{"compound": "rhombohedral BiFeO3", "space_group": "R3c", "system": "neutral Fe vacancy, 30-atom cell", "method": "RPBE", "total spin moment per cell [μ_B]": 0.000, "highest spin magnetic moment among all atomic sites [μ_B]": 3.791}
{"compound": "spinel Sn3N4", "space_group": "Fd-3m", "system": "neutral Sn vacancy (6-fold site), 28-atom cell", "method": "DFT-PBE", "total spin moment per cell [μ_B]": 4.002, "highest spin magnetic moment among all atomic sites [μ_B]": 0.406}
{"compound": "cubic calcium fluoride", "system": "neutral F vacancy (V_{F}), 48-atom cell", "method": "DFT-PBE", "remark": "doubtful", "total spin moment per cell [μ_B]": 0.000, "highest spin magnetic moment among all atomic sites [μ_B]": 0.000}
{"compound": "MoSeTe", "space_group": "P-6m2", "system": "substitutional Sb impurity at the Te site (Sb_{Te}), 1 in 8", "method": "optB88-vdW", "remark": "doubtful: the moment doesn't fit the electron count, so bands are partly filled on this k-mesh", "total spin moment per cell [μ_B]": 0.751, "highest spin magnetic moment among all atomic sites [μ_B]": 0.089}
{"compound": "Ga2InN3", "space_group": "P6_3mc", "system": "neutral In vacancy (V_{In}), 36-atom cell", "method": "DFT-PBE", "total spin moment per cell [μ_B]": 2.992, "highest spin magnetic moment among all atomic sites [μ_B]": 0.261}
{"compound": "HgCdAsI", "space_group": "R3m", "system": "neutral Hg vacancy (V_{Hg}), 28-atom cell", "method": "WC", "remark": "doubtful: the moment doesn't fit the electron count, so bands are partly filled on this k-mesh", "total spin moment per cell [μ_B]": 1, "highest spin magnetic moment among all atomic sites [μ_B]": 0.316}
{"compound": "Mg2GeSiN4", "space_group": "Pc", "system": "neutral N vacancy (V_{N}) (site 4 of 4), 32-atom cell", "method": "DFT (LDA)", "total spin moment per cell [μ_B]": 0.999, "highest spin magnetic moment among all atomic sites [μ_B]": 0.137}
{"compound": "InZnGaO4", "space_group": "R3m", "system": "substitutional P impurity at the O site (P_{O}) (next to 1 Ga and 3 In), 1 in 16", "method": "PBEsol+D3(BJ)", "total spin moment per cell [μ_B]": 0.970, "highest spin magnetic moment among all atomic sites [μ_B]": 0.255}